DFT results

At the transition-state theory on ωB97M-V//r²SCAN+rVV10 level, the reaction SiH3* → SiH2* + H* (decomposition of an adsorbed fragment; the group's H moves to a surface C atom that is two bonds from its site) at two neighbouring top atoms (C-SiH3 and bare C) on 4H-SiC(000$\bar{1}$) with all other sites capped by H (0.98 nm² surface cell) (remark: r2SCAN+rVV10 missed its lab check on barriers) shows a base-10 logarithm of the barrier-crossing rate constant in s⁻¹ at 1100 °C of 9.9, a base-10 logarithm of the barrier-crossing rate constant in s⁻¹ at 1350 °C of 10.3 and a base-10 logarithm of the barrier-crossing rate constant in s⁻¹ at 1600 °C of 10.6.
At the PBE0-D3(BJ) level, the gas-phase reaction ZrCp(NMe2)3 → ZrCpH(NMe2)2 + MeN=CH2 (remark: not checked against measurements) shows a H$_{TS}$ − H$_{reactants}$ at 298 K, single step of 193.6 kJ/mol and a Δ‡S (one step, 298 K, 1 bar) of -16 J/(mol K).
According to ωB97M-V/SMD//B3LYP-D4, aqueous hydrolysis of the silicon–nitrogen bond by H2O in silicon nitride modeled as the Si(NH2)3-NHSi(OH)3 cluster (+3 explicit H2O, pure H2O, associative) (remark: this method missed its lab check; in ωB97M-V/SMD it lies below a neighboring minimum, so is no barrier from that side) has a ΔG(TS3, H transfer) vs. separated reactants at 25 °C of 15.0 kJ/mol and a free energy of the H-transfer transition state TS4 relative to the isolated reactants at 25 °C of 16.8 kJ/mol.
According to LAK on r²SCAN geometries, an O atom (bonded to 1 In and 2 Ga; 2.76 Å from the defect) at an O vacancy holding one H (charge -1; as H on metal; the missing O was bonded to 1 Ga and 3 Zn; nearest metals Ga at 1.7 Å, Zn at 1.8 Å, Zn at 2.1 Å, Ga at 3.7 Å and In at 3.7 Å) in amorphous InGaZnO$_{4}$ with a low mass density of 4.75 g cm⁻³ (remark: such values missed their lab check; a learned potential made the glass; it may ionize in a larger cell; metals trap two of the electrons, and in HSE06 such forms are almost never as stable as charge +1) has a ¹⁷O quadrupolar coupling constant C_Q of 4.07 MHz.
According to harmonic transition-state theory on RPBE//rev-vdW-DF2, Zn(C$_{2}$H$_{5}$)$_{2}$* + MoO$_{2}$F$_{2}$* → Zn(C$_{2}$H$_{5}$)$_{2}$F* + MoO$_{2}$F* on Mo(110) (remark: a lower path, on which other bonds change too, may exist; only an estimate, as no saddle converged) has a log10(k$_{f}$/s⁻¹) at 200 °C, per site at unit coverages of 5.4, a log10(k$_{f}$/s⁻¹) at 300 °C, per site at unit coverages of 6.9 and a log10(k$_{f}$/s⁻¹) at 400 °C, per site at unit coverages of 7.9.
According to rev-vdW-DF2 on r²SCAN+rVV10 geometries, one N2 molecule in amorphous hydrogenated silicon carbonitride (a-SiCN:H) containing 21 at.% hydrogen (Si$_{46}$N$_{32}$C$_{26}$H$_{28}$ model) (one simulation cell's bottleneck, Si8C4N4 ring, centered 1.53 Å from the closest atom of the pristine glass, closest contact N···H = 1.92 Å) (remark: not checked against measurements; the glass is a bond-switching model; for the intact gas, which may also react with the glass) has an E$_{a}$ for permeation (highest transition state on the easiest route through the glass vs. the free gas) of 1.74 eV and an E$_{TS}$ − E$_{min}$ for diffusion (TS: highest point of the easiest path through the glass, min: lowest-energy site) of 2.03 eV.
According to optB88-vdW//rev-vdW-DF2, bond scission in Si$_{2}$H$_{6}$* yielding SiH$_{3}$SiH$_{2}$* + H* on Si-terminated TiSi(210) (axes chosen so that b < c < a) (remark: not checked against measurements; an adsorbate has partly split) has a surface reaction energy ΔE, each adsorbate in its own cell of -0.24 eV.
According to r²SCAN+rVV10, the reaction SiH4(g) → SiH3* + H* (dissociative adsorption; SiH3 goes to the Si rest atom and H to the Si adatom) at an adatom and the nearest rest atom (bare Si and bare Si) on clean Si(111)-2×2 adatom surface (1.54 nm² surface cell) has a TS distance between the two Si atoms that become bonded of 2.67 angstrom, a d(H–Si) at the TS (bond formed) of 1.86 angstrom, a TS bond length of the Si–H bond that is cleaved of 1.68 angstrom and a lower bound on the imaginary frequency of the transition state of 364 cm-1.
At the r2SCAN level, m-HfO$_{2}$ (P21/c) with 75 cat.% Zr filling consecutive cation layers one by one along the polar phase's a axis (no applied stress or strain, modeled with a Zr$_{24}$Hf$_{8}$O$_{64}$ cell) shows a smallest pseudocubic lattice constant of 5.143 angstrom, a middle pseudocubic lattice parameter of 5.215 angstrom and a largest of the three pseudocubic cell lengths of 5.321 angstrom.
At the PW6B95-D3(BJ)//ωB97X-D3(BJ) level, an intermediate of the gas-phase ligand exchange InCl3 + AlH3 → InHCl2 + AlH2Cl (singlet, with both the old and the new bonds) (remark: not checked against measurements) shows an enthalpy relative to the separated reactants at 298 K of -138.0 kJ/mol.
At the ωB97M-V without VV10//ωB97X-D3(BJ) level, gaseous Ni(MeCp)H (name: hydrido(methylcyclopentadienyl)nickel) (remark: not checked against measurements) shows a static isotropic electronic polarizability α$_{iso}$ of 13.9 Å3.
At the r²SCAN with spin–orbit coupling level, hexagonal Rh$_{3}$LaB$_{2}$ (P6/mmm, no. 191) (r²SCAN geometry) shows an areal ballistic conductance for transport normal to the (0001) plane of 1.07 ×10¹⁵ S/m², an areal ballistic conductance for transport normal to the (10$\bar{1}$0) plane of 0.420 ×10¹⁵ S/m², an areal ballistic conductance for transport normal to the (11$\bar{2}$0) plane of 0.424 ×10¹⁵ S/m² and an areal ballistic conductance for transport normal to the (10$\bar{1}$1) plane of 0.932 ×10¹⁵ S/m².
At the PBE0-D3(BJ)//ωB97X-D3(BJ) level, the gas-phase dissociative electron attachment e⁻ + SeOBr → SeO + Br⁻ (remark: not checked against measurements) shows a thermochemical threshold at 0 K of -1.35 eV.
At the ωB97M(2)//PBE0-D3(BJ) level, the gas-phase reaction Al(OH) → Al + OH (remark: not checked against measurements) shows a BDE_298 of 550.0 kJ/mol.
According to HSE06 on r²SCAN geometries, a Zn atom (bonded to 5 O at 2.02 to 2.37 Å) in amorphous InGaZnO_x (In/Ga/Zn molar ratio 1/3/2) (quenched sample no. 5, free of defects) (remark: such values missed their lab check; a learned potential made the glass) has an electric quadrupole interaction constant C_Q(⁶⁷Zn) of 19.4 MHz.
At the detailed balance with unit sticking on rev-vdW-DF2 level, surface-bound SiH$_{3}$Cl on silicon-terminated CoSi$_{2}$(111) (remark: this method missed its lab check on binding energies) shows a log10 of the desorption rate constant in s⁻¹ at 200 °C of 12.4, a log10 of the desorption rate constant in s⁻¹ at 300 °C of 12.7 and a log10 of the desorption rate constant in s⁻¹ at 400 °C of 12.9.